Task: estimate the PET-OMAD-S (machine-learned potential) result for a neutral Au-site vacancy (site 1 of 4) in SnInAu [Cm, #8] (36-atom host supercell, chemical potentials taken from the elemental phases).
Answer: defect formation energy 0.99 eV

Task: estimate the DFT-HSE06 result for a neutral Ag vacancy in Ca2Pd3Ag [R-3m] (24-atom cell, from the pure elements) (remark: doubtful: it includes the strain energy of another functional's geometry).
Answer: defect formation energy 1.30 eV

Q: What does mBEEF give for neutral Li in an interstitial position in GaNiTlF6 [P312, #149] (27-atom host supercell, chemical potentials taken from the elemental phases) (remark: doubtful: it includes the strain energy of another functional's geometry)?
A: The defect formation energy is -1.10 eV.

Q: What does DFT-HSE06 give for a neutral Sc-site vacancy (site 2 of 2) in TiSc3N4 [Cmmm, #65] (32-atom host supercell, chemical potentials taken from the elemental phases) (remark: doubtful: it includes the strain energy of another functional's geometry)?
A: The defect formation energy is 5.61 eV.

Q: What does DFT-HSE06 give for a neutral vanadium-site vacancy in Al8V4Sc [I4/mmm, #139] (26-atom host supercell, chemical potentials taken from the elemental phases) (remark: doubtful: it includes the strain energy of another functional's geometry)?
A: The defect formation energy is 2.45 eV.

Task: estimate the DFT-HSE06 result for neutral Sc on the Ga site in Ga2Zn2Pt2Sc [R-3m, #166] (28-atom host supercell, chemical potentials taken from the elemental phases) (remark: doubtful: it includes the strain energy of another functional's geometry).
Answer: defect formation energy -0.86 eV

Q: What does r²SCAN+D3(BJ)-ATM give for neutral Sn on the Si site in SnGeSi2O8 [P-4, #81] (24-atom host supercell, chemical potentials taken from the elemental phases)?
A: The defect formation energy is 5.02 eV.

Q: What does TM give for neutral Fe on the Pt site in Ni4Pd2PtFe [Pmmm, #47] (32-atom host supercell, chemical potentials taken from the elemental phases) (remark: doubtful: it includes the strain energy of another functional's geometry)?
A: The defect formation energy is -0.07 eV.

Task: estimate the DFT-PBEsol result for a neutral Ge-site vacancy (next to 2 Ni and 7 Pt) in NiPt5Ge3 [Cm, #8] (27-atom host supercell, chemical potentials taken from the elemental phases).
Answer: defect formation energy 2.44 eV

Task: estimate the DFT-r2SCAN result for neutral Ti on the Si site (7-fold site) in Ni2CoTiSi2 [P21/m, #11] (24-atom host supercell, chemical potentials taken from the elemental phases).
Answer: defect formation energy 1.18 eV

Q: What does DFT-PBEsol give for a neutral Bi-on-Pt antisite (11-fold site) in Pt5SiBi [P4/mmm] (28-atom cell, from the pure elements)?
A: The defect formation energy is 2.10 eV.

Q: What does DFT-HSE06 give for a neutral Zr-site vacancy in ZrBi2SrO6 [R3, #146] (40-atom host supercell, chemical potentials taken from the elemental phases)?
A: The defect formation energy is 12.31 eV.

Task: estimate the DFT-HSE06 result for a neutral P vacancy (site 1 of 2) in Sc4P3Te [P63/mmc] (48-atom cell, from the pure elements) (remark: doubtful: it includes the strain energy of another functional's geometry).
Answer: defect formation energy 3.72 eV

Task: estimate the HSE06+D3(BJ) result for a neutral Sn-site vacancy (site 1 of 4) in Sn4S3SeTe4 [P3m1, #156] (36-atom host supercell, chemical potentials taken from the elemental phases) (remark: doubtful: it includes the strain energy of another functional's geometry).
Answer: defect formation energy 1.54 eV

Task: estimate the DFT-HSE06 result for a neutral Ga-site vacancy in Ga2Pd4HfSc [P-6m2, #187] (32-atom host supercell, chemical potentials taken from the elemental phases) (remark: doubtful: it includes the strain energy of another functional's geometry).
Answer: defect formation energy 2.37 eV

Q: What does DFT-HSE06 give for a neutral N-site vacancy (site 2 of 2) in Al4N2PAs [P3m1, #156] (32-atom host supercell, chemical potentials taken from the elemental phases) (remark: doubtful: it includes the strain energy of another functional's geometry)?
A: The defect formation energy is 3.72 eV.

Task: estimate the rev-vdW-DF2 result for neutral Zr on the Ga site in GaIrZr4 [P4/mcc, #124] (24-atom host supercell, chemical potentials taken from the elemental phases) (remark: doubtful: it includes the strain energy of another functional's geometry).
Answer: defect formation energy 1.85 eV

Q: What does MS1 give for a neutral N interstitial in Hf5NiSb3 [P63/mcm] (36-atom cell, from the pure elements) (remark: doubtful: it includes the strain energy of another functional's geometry)?
A: The defect formation energy is -1.27 eV.

Task: estimate the DFT-r2SCAN result for a neutral Hg vacancy (next to 3 S and 1 Te) in Cd2Hg2STe3 [P3m1] (32-atom cell, from the pure elements) (remark: doubtful).
Answer: defect formation energy 1.59 eV

Q: What does OFR2 give for a neutral Ga-site vacancy (site 2 of 2) in Ga2InSc3N6 [Amm2, #38] (24-atom host supercell, chemical potentials taken from the elemental phases) (remark: doubtful: it includes the strain energy of another functional's geometry)?
A: The defect formation energy is 4.57 eV.

Task: estimate the r²SCAN+rVV10 result for a neutral O vacancy (site 1 of 3) in LiMnBO3 [P-6] (36-atom cell, from the pure elements) (remark: not the ground state).
Answer: defect formation energy 6.16 eV

Task: estimate the PBEsol+D3 result for a neutral Sb-site vacancy (next to 1 Ga and 3 In) in Al3GaIn4Sb8 [R3m, #160] (32-atom host supercell, chemical potentials taken from the elemental phases) (remark: doubtful: it includes the strain energy of another functional's geometry).
Answer: defect formation energy 2.40 eV

Q: What does rev-vdW-DF2 give for a neutral Ga-site vacancy in SnGaY2Ge [P21/m, #11] (30-atom host supercell, chemical potentials taken from the elemental phases) (remark: doubtful: it includes the strain energy of another functional's geometry)?
A: The defect formation energy is 1.03 eV.

Q: What does r²SCAN+rVV10 give for a neutral Sc vacancy in YScO3 [R-3] (40-atom cell, from the pure elements) (remark: doubtful: it includes the strain energy of another functional's geometry)?
A: The defect formation energy is 14.44 eV.

Q: What does DFT-HSE06 give for neutral Cu on the Ge site in Cu5Pt2Ge [Pbam, #55] (32-atom host supercell, chemical potentials taken from the elemental phases) (remark: doubtful: it includes the strain energy of another functional's geometry)?
A: The defect formation energy is -0.04 eV.

Task: estimate the PET-OMAD-S (machine-learned potential) result for a neutral S vacancy (site 5 of 6) in Zn7S6Se [Cm] (28-atom cell, from the pure elements).
Answer: defect formation energy 3.68 eV

Task: estimate the DFT-PBEsol result for a neutral Cd-site vacancy (4-fold site) in Cd2OS [Pnma, #62] (32-atom host supercell, chemical potentials taken from the elemental phases).
Answer: defect formation energy 3.59 eV

Task: estimate the DFT-PBEsol result for a neutral Bi self-interstitial in Bi4Hf5 [I4/m, #87] (Bi-rich environment, 27 atoms per supercell).
Answer: defect formation energy 2.57 eV

Task: estimate the PET-OMAD-S (machine-learned potential) result for a neutral Rh-on-In antisite in Rh2InP [Pmmn] (32-atom cell, from the pure elements).
Answer: defect formation energy 2.27 eV

Task: estimate the DFT-HSE06 result for a neutral Se interstitial in La5Pb3Se [P63/mcm] (36-atom cell, from the pure elements) (remark: doubtful: it includes the strain energy of another functional's geometry).
Answer: defect formation energy -1.49 eV

Q: What does PET-OMAD-S (machine-learned potential) give for neutral S on the Se site (next to 3 Pb and 3 Sn) in Sn2Pb2SSe3 [R-3m, #166] (32-atom host supercell, chemical potentials taken from the elemental phases)?
A: The defect formation energy is -0.01 eV.

Q: What does r²SCAN+SOC give for a neutral Pt-site vacancy (site 2 of 2) in Pt2K3O4 [Cmcm, #63] (36-atom host supercell, chemical potentials taken from the elemental phases)?
A: The defect formation energy is 2.00 eV.